Calculated properties

ordered Ta0.25Nb0.75Mo (space group Pmmm) was studied in PET-OMat-S (machine-learned potential), where its average volume per atom equals 16.9 A^3/atom.